HfVS2TeSe, nanosheet by rVV10 => density of states within about 0.4 eV of the Fermi level 0.557 states/eV per atom, spin polarisation near the Fermi level 69.79 %, largest spin moment on one atom 1.270 μB
MoSi2-type Cr2Al, substitutional Si impurity at the Cr site (Si_{Cr}), 1 of 18 replaced by GGA-PBEsol => substitution energy 0.23 eV
SrZnSn (space group P63/mmc, no. 194) by HSE => density of states within about 0.4 eV of the Fermi level 0.192 states/eV per atom
Ni4Au3 (space group I4/mmm), (100) surface, 4.1 Å film by BEEF-vdW => work function 4.83 eV
TiRhPtZn (space group I-4m2, no. 119) by vdW-DF2 => density of states within about 0.2 eV of the Fermi level 0.371 states/eV per atom, mean Fermi velocity 5.448 10⁵ m/s
Fe5Co2 (space group R-3m, no. 166), (10-11) face, 10.1 Å thick layer by GGA-PBEsol => magnetic moment 2.36 μB/atom
Al3PAs2 (space group Pm, no. 6), substitutional Te impurity at the P site (Te_{P}) (site 1 of 2), 1 of 8 replaced by HSE (remark: doubtful: it includes the strain energy of another functional's geometry) => substitution energy 1.60 eV
ordered Pb2SnSe1.5Te1.5 (space group P1, no. 1), neutral Se vacancy (V_{Se}) (site 1 of 3), vs. pure elements, 24 atoms/cell by r²SCAN (remark: doubtful: it includes the strain energy of another functional's geometry) => formation energy 2.45 eV
Hf5Ti2C7 (space group P-1, no. 2), neutral native C interstitial (C_{i}), 42-atom simulation cell by vdW-DF3-opt2 => density of states within about 0.4 eV of the Fermi level 0.168 states/eV per atom
Ti2Ni3 (space group Cmcm, no. 63), (001) face, 8.5 Å thick layer by HSE (remark: doubtful: it includes the strain energy of another functional's geometry) => surface energy 2.00 J/m2
CsVSe2 (space group C2/c), (001) surface, 8.0 Å film by SevenNet-l3i5 (machine-learned potential) => surface energy 0.38 J/m2
CoNi3Cu2Al6 (space group P4mm, no. 99), substitutional Au impurity at the Ni site (Au_{Ni}) (site 2 of 3), 8.33% Au doping by r2SCAN+rVV10 => density of states within about 0.4 eV of the Fermi level 0.291 states/eV per atom, spin polarisation near the Fermi level 2.05 %, net spin moment of the cell 2.99 μB, largest spin moment on one atom 0.794 μB
YZrP2 (space group R-3m), (10-10) surface, 11.0 Å film by SOGGA => work function 3.76 eV
WMo2Se3Te3 (space group Cm, no. 8) by PET-OMat-S+D3(BJ) (machine-learned potential) => bulk modulus 55 GPa
SrCuNiF6 (space group C2), (100) surface, 10.8 Å film by r²SCAN => surface energy 0.56 J/m2
Sc3InO (space group Pm-3m, no. 221), neutral O vacancy (V_{O}), vs. pure elements, 35 atoms/cell by HSE (remark: doubtful: it includes the strain energy of another functional's geometry) => formation energy 6.37 eV